Computed values

An Al-on-Sn substitution paired with a Nb-on-Sn substitution in rutile O₂Sn (charge 0, atom: Nb with 6 O at 1.93 to 2.08 Å, part of the defect) was studied in PBEsol ΔSCF on r2SCAN geometries (remark: such values missed their lab check, which had only other elements; less sure, as charge may have moved towards the hole), where its Nb 3d XPS chemical shift vs. Nb on the Sn site (q = +1) equals -0.42 eV.